Computed values

Q: What does r2SCAN+rVV10 give for the reaction PH2C(CH3)3(g) → PHC(CH3)3* + H* (dissociative adsorption) at two neighbouring rebonded atoms at a step's foot (bare Si and bare Si) on otherwise H-covered Si(001)-2×1 with rebonded SB steps (4.73 nm² cell) (remark: not checked against measurements)?
A: The ΔE$_{ads}$ before reaction (negative if bound) is -1.63 eV and the E(product) − E(separated reactants) is -2.82 eV.

Q: What does r2SCAN+rVV10 give for the ligand transfer F* + AlCl(CH3)2 → CH3* + AlFCl(CH3), which hands CH3 to a top Si atom (originally bonded to 3 O and 1 F) on α-cristobalite SiO$_{2}$(101), θ(F) = 4.9 nm⁻² (1.63 nm² supercell) (remark: not checked against measurements)?
A: The adsorption energy of the reactant in the initial state, negative when bound is -0.59 eV, the overall reaction energy, separated reactants to separated products is -0.58 eV, the reaction energy to the adsorbed products, referenced to the separated reactants, excluding desorption is -1.23 eV and the E$_{des}$ of the gaseous product is 0.65 eV.